Simulation summary

With TPSS, we obtain for a neutral Al_B center (4-fold site) in InB5Al2N8 (space group I-4m2) (32-atom cell, chemical potentials of the pure elements) (remark: doubtful: it includes the strain energy of another functional's geometry) a defect formation enthalpy ΔHf of -1.41 eV.
With DFT-PBE, we obtain for LiNa3H8O4Cl4 (space group C2/m) an average electron effective mass of 0.46 mₑ.